Computed values

According to PBEsol+SOC, MnScAlS2Se2 (P1) has a magnetic moment per atom of 0.7 Bohr magnetons per atom.
At the DFT (r2SCAN) level, Cu3Nb2O8 (copper niobium oxide) (P-1) (remark: not the ground state; doubtful: two programs disagree under PBEsol) shows a magnetic moment per atom of 0.2 Bohr magnetons per atom.
At the WC level, the W-Mo-Co compound WMoCo2 (Cmmm) (on the lattice of TaMoCo2) shows a magnetic moment per atom of 0.0 Bohr magnetons per atom.
According to DFT (r2SCAN), MnO (manganese oxide) (Cmc2_1) (-3% biaxial strain in the (001) plane) has a magnetic moment per atom of 0.0 Bohr magnetons per atom.
At the DFT-PBEsol level, the Co-Ag-Cu compound Co3Ag2Cu (C2/m) (on the lattice of Co3Ag2Al) shows a magnetic moment per atom of 0.8 Bohr magnetons per atom.
At the DFT (r2SCAN) level, the Mg-Pt-Co-Ni compound Mg3Pt6CoNi2 (C2/m) (remark: doubtful) shows a magnetic moment per atom of 0.4 Bohr magnetons per atom.
According to SCAN, tetragonal MnN has a magnetic moment per atom of 0.0 Bohr magnetons per atom.
At the DFT (LDA) level, wurtzite MnTe (P63mc) (remark: not the ground state) shows a magnetic moment per atom of 2.5 Bohr magnetons per atom.